{"compound": "amorphous In-Ga-Zn oxide (In:Ga:Zn = 1:3:2)", "system": "O atom (of a hydroxyl; neighbours Ga at 2.05 Å (which has 5 O), In at 2.28 Å (5 O), In at 2.34 Å (6 O); H at 0.991 Å; 0.99 Å from the defect) at interstitial H (charge +1; as a hydroxyl; nearest metals Ga at 2.4 Å, Zn at 2.6 Å, In at 2.6 Å, Ga at 2.7 Å and Zn at 2.9 Å)", "method": "HSE06 ΔSCF on r²SCAN geometries", "remark": "a learned potential made the glass; without the cell's charged background, about 0.2 eV higher per unit of positive charge", "O 1s core-level shift (CLS) from the mean O binding energy in the pristine film [eV]": 1.36}
{"compound": "amorphous 2:1:1 indium-gallium-zinc oxide", "system": "O atom (neighbours Zn at 1.95 Å (which has 4 O), Zn at 2.01 Å (4 O), In at 2.04 Å (4 O), Zn at 2.34 Å (5 O); 3.06 Å from the defect) at an O vacancy (charge 0; the missing O was bonded to 3 In and 1 Zn; nearest metals Zn at 1.7 Å, In at 2.1 Å, In at 2.1 Å, In at 2.6 Å and In at 3.5 Å)", "method": "r²SCAN with a full core hole", "remark": "such values missed their lab check; a learned potential made the glass", "E_onset(with defect) − E_onset(without defect) for the same atom's O K-edge absorption [eV]": -0.08, "defect-induced shift of the same atom's O K-edge absorption centroid [eV]": 0.11}
{"compound": "N dopant at the O site of amorphous In-Zn-O with cation ratio In:Zn = 5:1", "system": "O position with first-shell In at 2.06, 2.13, 2.24 Å in the undefected host, E_F at the CB minimum, (1/2)N2 and (1/2)O2 as energy references", "method": "HISS", "remark": "a learned potential made the glass; not checked against measurements, and a related check on crystals missed; one site in one model; includes a lasting rearrangement of the glass", "E_form, charge state +1 [eV]": 4.81}
{"compound": "Si", "system": "substitutional Ta impurity, q = +1, Ta relaxed off-site, no electron–phonon scattering, defect density 1e20 cm⁻³", "method": "HSE06 (partly with r²SCAN force constants) + T-matrix and Boltzmann transport", "remark": "the same calculation in r2SCAN missed its lab check on dopants that give free carriers; from a small supercell, whose images affect the defect strongly", "mean phonon-defect scattering rate τ⁻¹ at a frequency of 1 THz [ns⁻¹]": 1.4, "mean phonon-defect scattering rate τ⁻¹ at a frequency of 1.5 THz [ns⁻¹]": 13, "mean phonon-defect scattering rate τ⁻¹ at a frequency of 2 THz [ns⁻¹]": 240, "mean phonon-defect scattering rate τ⁻¹ at a frequency of 3 THz [ns⁻¹]": 170, "mean phonon-defect scattering rate τ⁻¹ at a frequency of 4 THz [ns⁻¹]": 180, "mean phonon-defect scattering rate τ⁻¹ at a frequency of 6 THz [ns⁻¹]": 150}
{"compound": "MFM capacitor at 0 V (ferroelectric: tetragonal P4mm PbZr0.5Ti0.5O3 (001), both electrodes: Ag (001))", "system": "17 cation planes thick, ending in PbO, ordered alloy, fcc Ag strained to fit the film, single domain", "method": "r²SCAN+rVV10", "remark": "not checked against measurements", "mean out-of-plane polar cation–anion displacement δ_z in the bulk crystal [angstrom]": 0.42}
{"compound": "bare Cu(110) slab", "system": "reaction Hf(NMe2)4 → C8H23HfN4* + H* (by C-H scission; Hf(NMe2)4 = tetrakis(dimethylamido)hafnium) at a full inhibitor layer of butanethiol (bound by BuSH → C4H9S* + ½ H2; 5.6 per nm²), lateral cell area 1.08 nm², under 10 Pa of gas", "method": "transition-state theory on r²SCAN+rVV10", "remark": "not checked against measurements; a surface atom is drawn up, over an unknown barrier; from a constrained structure, not a true saddle; the final products' energy is unknown; the inhibitors move aside, over an unknown barrier; with estimated vibrations", "log10(r_net / s⁻¹) per site at 150 °C, competing reactions neglected": -40.3, "log10(r_net / s⁻¹) per site at 250 °C, competing reactions neglected": -33.6, "log10(r_net / s⁻¹) per site at 350 °C, competing reactions neglected": -29.1}
{"compound": "hydroxylated hexagonal La2O3(0001), with 10.0 OH per nm²", "system": "C atom (in C3H9Si; bonded to 3 H and Si; one of 3 alike) of the adsorbed product of the step O-H* + SiMe3(NMe2) → O-SiMe3* + HNMe2, coverage 0.83 per nm²", "method": "HSE06 ΔSCF on r²SCAN+rVV10 geometries", "remark": "its lab check passed, but had no case like this; one of several forms of this termination; the surface is metastable, as it has a lower form; the product may have lower forms; a little less sure, as it converged slowly", "C 1s core-level binding energy (CLBE, from the surface's pre-adsorption vacuum level, aligned to one measured peak) [eV]": 288.25}
{"compound": "gas-phase dissociative ionization e⁻ + BCl2(OMe) → BCl(OMe) + Cl⁺ + 2 e⁻", "method": "B2GP-PLYP-D3(BJ)//ωB97X-D3(BJ)", "remark": "not checked against measurements", "0 K thermochemical threshold energy [eV]": 17.96}